pristine C54-TiSi2(001), reaction BuSH → SBu* + H* (by S-H scission; BuSH = butanethiol), 1.57 nm² cell / r2SCAN+rVV10 (remark: the slab has a lower form) / S-H distance at the transition state (a bond that the reaction breaks): 1.60 Å / lower bound on the transition state's imaginary frequency: 754 cm-1 / zero-point correction to the transition-state energy (relative to the separated reactants): -0.09 eV
bare Ru(0001) slab, reaction MeSH → SMe* + H* (by S-H scission; MeSH = methanethiol), 1.01 nm² cell / r2SCAN+rVV10 / S-H distance at the transition state (a bond that the reaction breaks): 1.43 Å / lower bound on the transition state's imaginary frequency: 132 cm-1 / zero-point correction to the transition-state energy (relative to the separated reactants): 0.00 eV
molybdenum (110) surface with an ordered (2×1) oxygen adlayer in three-fold hollows at half-monolayer coverage, reaction BuSH → SBu* + H* (by S-H scission, on the surface's metal atoms; BuSH = butanethiol), 1.12 nm² cell / r2SCAN+rVV10 / S-H distance at the transition state (a bond that the reaction breaks): 1.52 Å / lower bound on the transition state's imaginary frequency: 710 cm-1 / zero-point correction to the transition-state energy (relative to the separated reactants): -0.08 eV
bare Cu(111), reaction CF3C2H4SH → C3H4F3S* + H* (by S-H scission), 0.88 nm² cell / r2SCAN+rVV10 / S-H distance at the transition state (a bond that the reaction breaks): 1.67 Å / lower bound on the transition state's imaginary frequency: 911 cm-1 / zero-point correction to the transition-state energy (relative to the separated reactants): -0.13 eV